DFT results

formula, symmetry, system, theory, remark, result
SnGe4S3Te2, I4mm, -, HSE06 hybrid DFT, -, computed VBM–CBM gap 0.38 eV
Zr4Fe7Ge6, Im-3m, +4.5% biaxial strain in the (001) plane, SOGGA11, doubtful, net magnetization 0.41 Bohr magnetons per atom
Al2GeS, I-42d, -, DFT (PBEsol), -, single-crystal elastic constant C13 50.44 GPa; single-crystal elastic constant C33 99.81 GPa; single-crystal elastic constant C44 42.05 GPa; median optical transition energy 3.594 eV; Poisson's ratio (Voigt–Reuss–Hill average) 0.290; aggregate compressional wave velocity V_P 6.029 km s⁻¹
HfRhP, Pnma, -1.5% biaxial strain in the (001) plane, DFT (PBEsol), -, DOS within ~0.4 eV of E_F 0.218 states/eV per atom; elastic strain energy 8.740 meV/atom; half-trace of the in-plane stress tensor (compression negative) -6.446 GPa